DFT results

delafossite AlCuO$_2$ (R$\bar{3}$m) | r²SCAN+U | net magnetic moment: 0.00 μB per atom
ZnSrSbF (P4/nmm) | DFT (PBE) | density: 5.43 g/cm³ | energy above competing phases: 3 meV/atom | cohesive energy: 3.42 eV/atom | states at Fermi level: 0.05 per eV per atom